First-principles data

a collision-limit estimate on ωB97M-V//PBE0-D3(BJ) predicts that the gas-phase reaction Co(nacnac)3 → Co(nacnac)2 + nacnac (nacnac: N,N'-dimethyl-2,4-pentanediiminato) (remark: not checked against measurements; the functionals disagree widely) has a log10(k∞,max/s⁻¹) at 200 °C of 10.5 and a log10(k∞,max/s⁻¹) at 300 °C of 12.9. a collision-limit estimate on ωB97M(2)//PBE0-D3(BJ) predicts that the gas-phase reaction TiCl4(OH2) → TiCl4 + H2O (remark: not checked against measurements; at the collision or kT/h limit) has a log10(k∞,max/s⁻¹) at 200 °C of 13.0. a collision-limit estimate on ωB97M-V//PBE0-D3(BJ) gives the gas-phase reaction SiCl(NMe2)3 → SiCl(NMe2)2 + NMe2 (remark: not checked against measurements) a log10(k∞,max/s⁻¹) at 200 °C of -26.0, a log10(k∞,max/s⁻¹) at 300 °C of -18.0 and a log10(k∞,max/s⁻¹) at 400 °C of -12.3. a collision-limit estimate on r2SCAN-D4//PBE0-D3(BJ) gives the gas-phase reaction GeCl3(hfac) → GeCl3 + hfac (hfac: hexafluoroacetylacetonato) (remark: not checked against measurements) a log10(k∞,max/s⁻¹) at 200 °C of -8.7, a log10(k∞,max/s⁻¹) at 300 °C of -3.5 and a log10(k∞,max/s⁻¹) at 400 °C of 0.1. a collision-limit estimate on ωB97M(2)//PBE0-D3(BJ) predicts that the gas-phase reaction Hf(NMe2)3(hfac) → Hf(NMe2)3 + hfac (hfac: hexafluoroacetylacetonato) (remark: not checked against measurements) has a log10(k∞,max/s⁻¹) at 200 °C of -40.2, a log10(k∞,max/s⁻¹) at 300 °C of -29.4 and a log10(k∞,max/s⁻¹) at 400 °C of -21.9. a collision-limit estimate on ωB97M(2)//PBE0-D3(BJ) predicts that the gas-phase reaction Pt(thd)2 → Pt(thd) + thd (thd: 2,2,6,6-tetramethyl-3,5-heptanedionato) (remark: not checked against measurements) has a log10(k∞,max/s⁻¹) at 200 °C of -31.3, a log10(k∞,max/s⁻¹) at 300 °C of -21.7 and a log10(k∞,max/s⁻¹) at 400 °C of -14.9. a collision-limit estimate on r2SCAN-D4//PBE0-D3(BJ) gives the gas-phase reaction Si(NEtMe)(OMe)3 → Si(NEtMe)(OMe)2 + OMe (remark: not checked against measurements) a log10(k∞,max/s⁻¹) at 200 °C of -32.7, a log10(k∞,max/s⁻¹) at 300 °C of -23.6 and a log10(k∞,max/s⁻¹) at 400 °C of -17.2. a collision-limit estimate on ωB97M(2)//PBE0-D3(BJ) predicts that the gas-phase reaction TeH(SH) → TeH + SH (remark: not checked against measurements; spin-orbit coupling is treated only roughly) has a log10(k∞,max/s⁻¹) at 200 °C of -7.2, a log10(k∞,max/s⁻¹) at 300 °C of -3.1 and a log10(k∞,max/s⁻¹) at 400 °C of -0.3. a collision-limit estimate on PBE0-D3(BJ) predicts that the gas-phase reaction PMe2(vinyl) → PMe2 + vinyl (remark: not checked against measurements) has a log10(k∞,max/s⁻¹) at 200 °C of -18.0, a log10(k∞,max/s⁻¹) at 300 °C of -11.6 and a log10(k∞,max/s⁻¹) at 400 °C of -7.0. a collision-limit estimate on CCSD(T)//PBE0-D3(BJ) gives the gas-phase reaction Ge(CF3)4 → Ge(CF3)3 + CF3 (remark: not checked against measurements) a log10(k∞,max/s⁻¹) at 200 °C of -13.7, a log10(k∞,max/s⁻¹) at 300 °C of -7.7 and a log10(k∞,max/s⁻¹) at 400 °C of -3.5. a collision-limit estimate on ωB97M(2)//PBE0-D3(BJ) gives the gas-phase reaction Sb(SiMe3)Cl2 → SbCl2 + SiMe3 (remark: not checked against measurements) a log10(k∞,max/s⁻¹) at 200 °C of -8.9, a log10(k∞,max/s⁻¹) at 300 °C of -4.0 and a log10(k∞,max/s⁻¹) at 400 °C of -0.6. a collision-limit estimate on ωB97M-V//PBE0-D3(BJ) predicts that the gas-phase reaction Al(NMe2)2(OH) → Al(NMe2)2 + OH (remark: not checked against measurements) has a log10(k∞,max/s⁻¹) at 200 °C of -42.6, a log10(k∞,max/s⁻¹) at 300 °C of -32.1 and a log10(k∞,max/s⁻¹) at 400 °C of -24.7. a collision-limit estimate on r2SCAN-D4//PBE0-D3(BJ) gives the gas-phase reaction Ru(C6H6)(dmbd) → Ru(dmbd) + C6H6 (dmbd: 2,3-dimethylbutadiene) (remark: not checked against measurements) a log10(k∞,max/s⁻¹) at 200 °C of -14.2, a log10(k∞,max/s⁻¹) at 300 °C of -8.4 and a log10(k∞,max/s⁻¹) at 400 °C of -4.4. a collision-limit estimate on r2SCAN-D4//PBE0-D3(BJ) gives the gas-phase reaction PMe2(NiPr2) → PMe2 + NiPr2 (remark: not checked against measurements) a log10(k∞,max/s⁻¹) at 200 °C of -7.3, a log10(k∞,max/s⁻¹) at 300 °C of -2.5 and a log10(k∞,max/s⁻¹) at 400 °C of 0.9. a collision-limit estimate on ωB97M(2)//PBE0-D3(BJ) gives the gas-phase reaction SrH2 → SrH + H (remark: not checked against measurements) a log10(k∞,max/s⁻¹) at 200 °C of -9.6, a log10(k∞,max/s⁻¹) at 300 °C of -5.2 and a log10(k∞,max/s⁻¹) at 400 °C of -2.1. a collision-limit estimate on ωB97M-V//PBE0-D3(BJ) predicts that the gas-phase reaction Ge(NEtMe)2 → Ge(NEtMe) + NEtMe (remark: not checked against measurements) has a log10(k∞,max/s⁻¹) at 200 °C of -10.4, a log10(k∞,max/s⁻¹) at 300 °C of -5.0 and a log10(k∞,max/s⁻¹) at 400 °C of -1.2. a collision-limit estimate on PBE0-D3(BJ) gives the gas-phase reaction BiMe2(OMe) → BiMe2 + OMe (remark: not checked against measurements) a log10(k∞,max/s⁻¹) at 200 °C of -7.4, a log10(k∞,max/s⁻¹) at 300 °C of -2.9 and a log10(k∞,max/s⁻¹) at 400 °C of 0.3. a collision-limit estimate on ωB97M-V//PBE0-D3(BJ) gives the gas-phase reaction ZnMeI → ZnI + Me (remark: not checked against measurements) a log10(k∞,max/s⁻¹) at 200 °C of -15.5, a log10(k∞,max/s⁻¹) at 300 °C of -9.6 and a log10(k∞,max/s⁻¹) at 400 °C of -5.5. a collision-limit estimate on ωB97M(2)//PBE0-D3(BJ) predicts that the gas-phase reaction ZnMe(NEt2) → Zn(NEt2) + Me (remark: not checked against measurements) has a log10(k∞,max/s⁻¹) at 200 °C of -17.8, a log10(k∞,max/s⁻¹) at 300 °C of -11.5 and a log10(k∞,max/s⁻¹) at 400 °C of -7.1. a collision-limit estimate on ωB97M(2)//PBE0-D3(BJ) predicts that the gas-phase reaction Pt(CO)3(PH3) → Pt(CO)3 + PH3 (remark: not checked against measurements) has a log10(k∞,max/s⁻¹) at 200 °C of 9.9, a log10(k∞,max/s⁻¹) at 300 °C of 11.2 and a log10(k∞,max/s⁻¹) at 400 °C of 12.2. a collision-limit estimate on r2SCAN-D4//PBE0-D3(BJ) predicts that the gas-phase reaction IrCp(CO)(N2) → IrCp(CO) + N2 (remark: not checked against measurements; a ground state's spin is unsure) has a log10(k∞,max/s⁻¹) at 200 °C of 2.2, a log10(k∞,max/s⁻¹) at 300 °C of 4.9 and a log10(k∞,max/s⁻¹) at 400 °C of 6.8. a collision-limit estimate on ωB97M(2)//PBE0-D3(BJ) predicts that the gas-phase reaction CH3F → CH3 + F (remark: not checked against measurements) has a log10(k∞,max/s⁻¹) at 200 °C of -33.7, a log10(k∞,max/s⁻¹) at 300 °C of -24.8 and a log10(k∞,max/s⁻¹) at 400 °C of -18.5. a collision-limit estimate on CCSD(T)//PBE0-D3(BJ) gives the gas-phase reaction LaCp2(NEt2) → LaCp2 + NEt2 (remark: not checked against measurements; a large T1 diagnostic) a log10(k∞,max/s⁻¹) at 200 °C of -19.7, a log10(k∞,max/s⁻¹) at 300 °C of -12.9 and a log10(k∞,max/s⁻¹) at 400 °C of -8.1. a collision-limit estimate on PBE0-D3(BJ) predicts that the gas-phase reaction YCp3(NH2Me) → YCp3 + MeNH2 (remark: not checked against measurements) has a log10(k∞,max/s⁻¹) at 200 °C of 9.1, a log10(k∞,max/s⁻¹) at 300 °C of 10.6 and a log10(k∞,max/s⁻¹) at 400 °C of 11.6.